Computed values

bare Rh(111), surface Rh atom (bonded to 9 Rh, and to Cl of the adsorbate; 0.1 Å above the adsorbate-free surface's top heavy atom; one of 2 alike) beside intact adsorbed SiMe2Cl2, coverage 1.01 per nm² | r²SCAN ΔSCF on r²SCAN+rVV10 geometries (remark: its lab check passed, but had no case like this; at best metastable, as a reacted form is lower) | core-level Rh 3d5/2 binding energy (from the Fermi level, calibrated to one measured line) 306.84 eV | core-level Rh 3d5/2 binding-energy shift (relative to the substrate's own line) -0.38 eV | initial-state part of the Rh 3d5/2 shift (relative to the substrate's own line) -0.43 eV | final-state (screening) part of the Rh 3d5/2 shift (relative to the substrate's own line) 0.05 eV